Compound; Symmetry; Theory; Remark; Result
Sr2BiPO6; Cmc21; DFT (r2SCAN); doubtful; direction-averaged hole mass mh (harmonic mean) 5.966 m₀
Sc3O4At; P4/mmm; DFT (r2SCAN); -; "direction-averaged hole mass mh (harmonic mean) 0.402 m₀; median of the optical transition energies 6.570 eV"